| compound | symmetry | case | theory | result |
|---|---|---|---|---|
| hexagonal GaN | - | niobium substitutional on gallium, charge +1, spin 1/2, about C1 symmetry, nucleus: Ga with 4 N at 1.93 to 1.98 Å, 3.16 Å from the atom with the most spin | DD-PBE0 on HSE06 geometries | ⁶⁹Ga quadrupole coupling constant 15.5 MHz; net unpaired spin inside the atomic Voronoi polyhedron 0.008 electrons |
| β-Ga2O3 | C2/m | Mg on Ga's site next to N on O's site, charge +3, spin 1/2, on the O site with 3 Ga at a mean 1.91 Å and the Ga site with 6 O at a mean 2.00 Å, about C1 symmetry, nucleus: Ga with 3 O at 1.78 to 1.81 Å and 1 N at 2.17 Å, 2.17 Å from the atom with the most spin | HSE06 | ⁶⁹Ga quadrupole coupling constant 71.7 MHz; quadrupolar asymmetry parameter η_Q 0.05; net unpaired spin inside the atomic Voronoi polyhedron 0.001 electrons; s-orbital spin population in the atom's PAW sphere -0.002 electrons; net p-electron spin within the atom's projector augmented-wave sphere -0.002 electrons; d contribution to the site's PAW-sphere spin magnetisation 0.005 electrons |